Computed values

| Compound | Space group | System | Method | Remark | Result |
|---|---|---|---|---|---|
| intermetallic MgSc₅Pt₄ | P4/mmm | - | PET-MAD-S 1.6 (machine-learned potential) | - | formation energy from the elements -1.08 eV atom⁻¹ |
| θ-CuAl₂ | - | neutral Al_Cu, supercell size: 24 atoms, chemical potential limit: Al-rich | AM05 | doubtful: it includes the strain energy of another functional's geometry | E_f 0.47 eV |
| Pb₂HgSnSe₄ (lead mercury tin selenide) | P2/m | - | HSE06 hybrid DFT | doubtful: it includes the strain energy of another functional's geometry | formation energy from the elements -0.41 eV atom⁻¹ |
| intermetallic Ce₂Ru₂Al(0 1 0) surface | Cmce | 9.9-Å-thick slab | SG4 | doubtful: it includes the strain energy of another functional's geometry | γ_surf 1.51 J m-2 |
| CdMgCs₂SbAs | I2₁2₁2₁ | - | DFT (PBEsol) | - | formation energy from the elements -0.53 eV atom⁻¹ |
| ordered PtS₀.₅Se₁.₅ | P2₁/m | free-standing 2D crystal, 1-layer | DFT-LDA | - | calculated VBM–CBM gap 1.37 eV |
| intermetallic HfAu₈ | I4/mmm | - | MACE-MPA-0 (machine-learned potential) | - | formation energy from the elements -0.20 eV atom⁻¹ |
| YGaAl₆N₈ (yttrium gallium aluminum nitride) | P-42m | neutral Cuᵢ, calculated in a cell of 32 atoms | r2SCAN+D3(BJ)-ATM | doubtful | total magnetic moment per cell 0.259 Bohr magnetons; maximum site-projected spin moment 0.008 Bohr magnetons |
| intermetallic MnPt₂Cu₆(0 0 1) surface | C2/m | 11.1-Å-thick slab | HSEsol | not the ground state | net magnetic moment μ 0.51 μB per atom |
| intermetallic FeZn₂Al₃Ga₃ | P-62m | - | MS-B86bl | doubtful: it includes the strain energy of another functional's geometry | ΔE_mix vs. P-62m FeZn₂Al₆ and P-62m FeZn₂Ga₆ -16.26 meV/atom |
| Al₃GaN₂P₂ | Cm | - | PET-OMAD-S (machine-learned potential) | without LO-TO splitting | highest optical phonon frequency at Γ 652 cm⁻¹ |
| intermetallic Ta₃WMo(0 1 0) surface | C2/m | 9.1-Å-thick slab | HSE06 hybrid DFT | - | density of states within about 0.2 eV of the Fermi energy 0.596 states/eV per atom |
| La₆CO₅ | C2/m | - | MACE-MPA-0 (machine-learned potential) | - | formation energy from the elements -2.56 eV atom⁻¹ |
| ZrS₂Br₂ | - | free-standing 2D crystal | HSE06 hybrid DFT | - | valence band maximum below the vacuum level 6.83 eV |
| intermetallic ZrTi₅(10-10) surface | P-62m | 13.3-Å-thick slab | EAM (force field) | - | γ_surf 1.49 J m-2 |
| intermetallic Ti₂In₃(1 1 0) surface | P4/m | 9.5-Å-thick slab | r2SCAN meta-GGA | - | γ_surf 1.31 J m-2 |
| Cs₂KI₃ (cesium potassium iodide) | P-3m1 | (11-20) facet, 5.2-Å-thick slab | DFT (PBEsol) | - | valence band maximum below the vacuum level 5.44 eV |
| intermetallic Sc₃AgAu₂Al₃ | P31c | - | HSE06 hybrid DFT | - | calculated VBM–CBM gap 0.00 eV |
| intermetallic Ti₄VBi₂(1 0 0) surface | I4/mcm | 10.4-Å-thick slab | HSE06 hybrid DFT | - | density of states within about 0.2 eV of the Fermi energy 0.620 states/eV per atom |
| intermetallic Ti₅RhPd₄(1 1 0) surface | P4/mmm | 8.0-Å-thick slab | r2SCAN meta-GGA | - | mean nearest-neighbour distance 2.670 angstrom; film thickness measured between the outermost atomic centers 6.513 angstrom; minimum interatomic distance 2.559 angstrom |
| In₄ZnP₄S(11-20) surface | R3m | 8.2-Å-thick slab | DFT (PBEsol) | - | valence band maximum below the vacuum level 5.29 eV |
| GaNbO₄ (gallium niobium oxide) | Pnc2 | - | DFT (PBEsol) | - | calculated lowest direct bandgap 3.234 eV |
| Zr₄C₂N | Cmmm | - | DFT (PBEsol) | - | density of states within about 0.4 eV of the Fermi energy 0.333 states/eV per atom; ΔE_mix vs. Cmmm Zr₄N₃ and Cmmm Zr₄C₃ -12.00 meV/atom |
| ZrTi₂N₄ (zirconium titanium nitride) | Cmcm | Sb_Ti, Sb doping level: 25% | DFT-LDA | - | density of states within about 0.4 eV of the Fermi energy 0.154 states/eV per atom |
| Y₃PSe₂ | P-3m1 | - | PET-OMat-S (machine-learned potential) | without LO-TO splitting | highest optical phonon frequency at Γ 296 cm⁻¹ |
| W₃TaS₇Se | Pm | P_S (site 5 of 7), 1 in every 28 substituted | r2SCAN+D3(BJ)-ATM | - | energy of substitution 2.11 eV |
| PbGe₂Br₆ | C2/m | free-standing 2D crystal, 3-layer slab | rVV10 | - | EA 4.55 eV |
| ZrSi2 | C2/c | W substituting for Zr, 1 in 10 | HSE06 hybrid DFT | - | density of states within about 0.4 eV of the Fermi energy 0.277 states/eV per atom |
| HgTeSe₂ | C2/m | free-standing 2D crystal, 1-layer | G0W0+BSE | - | exciton binding energy (lowest direct state) 0.779 eV; lowest optically allowed excitonic transition energy 2.464 eV |
| Rb3NiO2 | - | (100) film, about 9 Å thick, with K for the outermost Rb | r2SCAN meta-GGA | - | net magnetic moment μ 0.17 μB per atom |
| SrAgAl₂Si (strontium silver aluminum silicide) | Imm2 | (0 1 0) facet, 8.8-Å-thick slab | HSE12s | doubtful: it includes the strain energy of another functional's geometry | γ_surf 0.91 J m-2 |
| GaAl2AsSb2 | I-4m2 | - | r2SCAN+D3(BJ)-ATM | - | formation energy from the elements -0.32 eV atom⁻¹ |